Computed values

| Crystal | Symmetry | Method | Result |
|---|---|---|---|
| CsAuTe | Pmma | r²SCAN+rVV10 | elastic constant C11 21.5 GPa; elastic constant C12 12.2 GPa; elastic constant C13 15.8 GPa; elastic constant C22 25.3 GPa; elastic constant C23 11.9 GPa; elastic constant C33 25.4 GPa |
| (CH3NH3)2AgInBr6 | P-3 | r²SCAN+SOC | r2SCAN+SOC band gap 2.55 eV |
| tetragonal KNaNdO5Ta | P4/nmm | DFT-r2SCAN | per-atom electron population of the occupied K(3p) states 6.0; K 3p-band center vs. VBM (occupied states) -12.67 eV; per-atom electron population of the occupied Nd(5d) states 1.2; Nd 5d-band center vs. VBM (occupied states) -2.61 eV; per-atom electron population of the occupied Ta(5d) states 2.5; Ta 5d-band center vs. VBM (occupied states) -3.30 eV |
| triclinic K4O21Te2U5 | P-1 | DFT-r2SCAN | elastic constant C24 14.9 GPa; elastic constant C25 9.8 GPa; elastic constant C26 -13.7 GPa; elastic constant C34 12.1 GPa; elastic constant C35 25.2 GPa; elastic constant C36 4.6 GPa |